{"formula": "free-standing (111) slab of polar orthorhombic (Pca21) HfO2 with 5 cation layers", "case": "polarization along c, H2O adsorbed on both sides, 2 per side per 45 Å² surface cell", "xc": "LDA on r2SCAN+rVV10 geometries", "remark": "not checked against measurements", "energy of the crystal that it was cut from relative to the bulk monoclinic (P21/c) phase [meV per cation]": 48.6}